Simulation summary

According to PBEsol (partly with r2SCAN force constants) + T-matrix and Boltzmann transport, oxygen-site fluorine (F$_\text{O}$) in alpha-aluminum(III) oxide (charge +1, no free-carrier scattering, averaged over directions) (remark: the same calculation in r2SCAN missed its lab check on dopants that give free carriers; the defect's scattering is probably a little low) has a n$_{defect}$ for a 10% reduction in κ$_{L}$ at 300 K of 1.7e+20 per cm³.
According to r2SCAN + T-matrix and Boltzmann transport, a magnesium interstitial defect (Mg$_\text{i}$) in 3C-carborundum (charge +2, no free-carrier scattering) (remark: this method missed its lab check on dopants that give free carriers; the defect's scattering is probably a little low; may not be converged in the phonon mesh) has a n$_{defect}$ for a 10% reduction in κ$_{L}$ at 300 K of 7e+18 per cm³ and a n$_{defect}$ for a 50% reduction in κ$_{L}$ at 300 K of 1.4e+20 per cm³.
According to HSE06 (partly with r2SCAN force constants) + T-matrix and Boltzmann transport, In on Ga's site in beta-Ga2O3 [C2/m] (octahedral Ga site, neutral, averaged over directions) (remark: the same calculation in r2SCAN missed its lab check) has a n$_{defect}$ for a 10% reduction in κ$_{L}$ at 300 K of 1.4e+20 per cm³.
According to HSE06 (partly with r2SCAN force constants) + T-matrix and Boltzmann transport, Hf on Si's site in zinc-blende GeSi [F-43m] (ordered model, neutral) (remark: the same calculation in r2SCAN missed its lab check; from a small supercell, whose images affect the defect strongly; the real, disordered material conducts heat much less well) has a n$_{defect}$ for a 10% reduction in κ$_{L}$ at 300 K of 5.3e+17 per cm³ and a n$_{defect}$ for a 50% reduction in κ$_{L}$ at 300 K of 1.4e+19 per cm³.
According to r2SCAN + T-matrix and Boltzmann transport, a gold interstitial defect (Au$_\text{i}$) in diamond-cubic germanium (charge +1, no free-carrier scattering) (remark: this method missed its lab check on dopants that give free carriers; rough, as an atom is too loosely held to be harmonic) has a n$_{defect}$ for a 10% reduction in κ$_{L}$ at 300 K of 2.8e+18 per cm³ and a n$_{defect}$ for a 50% reduction in κ$_{L}$ at 300 K of 6.1e+19 per cm³.
According to PBEsol (partly with r2SCAN force constants) + T-matrix and Boltzmann transport, nitrogen-site selenium (Se$_\text{N}$) in wurtzite aluminium nitride (charge +1, no free-carrier scattering, averaged over directions) (remark: the same calculation in r2SCAN missed its lab check on dopants that give free carriers; the defect's scattering is probably a little low) has a n$_{defect}$ for a 10% reduction in κ$_{L}$ at 300 K of 2.8e+18 per cm³ and a n$_{defect}$ for a 50% reduction in κ$_{L}$ at 300 K of 5e+19 per cm³.
At the HSE06 (partly with r2SCAN force constants) + T-matrix and Boltzmann transport level, gallium-site potassium (K$_\text{Ga}$) in cubic gallium monoarsenide (charge -2, K relaxed off the site, no free-carrier scattering) (remark: the same calculation in r2SCAN missed its lab check on dopants that give free carriers; the defect's scattering is probably a little low; from a small supercell, whose images affect the defect strongly; rough, as an atom is too loosely held to be harmonic) shows a n$_{defect}$ for a 10% reduction in κ$_{L}$ at 300 K of 2.3e+18 per cm³ and a n$_{defect}$ for a 50% reduction in κ$_{L}$ at 300 K of 4.4e+19 per cm³.
At the HSE06 (partly with r2SCAN force constants) + T-matrix and Boltzmann transport level, tungsten at a substitutional site (W$_\text{Si}$) in diamond cubic elemental silicon (neutral, 2 unpaired electrons) (remark: the same calculation in r2SCAN missed its lab check; leaves out scattering by the defect's spin or reorientation; from a small supercell, whose images affect the defect strongly) shows a n$_{defect}$ for a 10% reduction in κ$_{L}$ at 300 K of 1.5e+18 per cm³ and a n$_{defect}$ for a 50% reduction in κ$_{L}$ at 300 K of 3.6e+19 per cm³.